First-principles data

Crystal	Functional	Remark	Minimum energy thermochemically required for the reaction at 0 K [eV]
dissociative ionization of gas-phase RuCl(CO) by electron impact to give Ru(CO)⁺ + Cl + 2e⁻	ωB97M-V//ωB97X-D3(BJ)	not checked against measurements; a ground state's spin is unsure	10.97
gas-phase dissociative electron attachment e⁻ + BMe2(OAc) → BMe(OAc)⁻ + CH3	B2GP-PLYP-D3(BJ)//ωB97X-D3(BJ)	not checked against measurements	2.79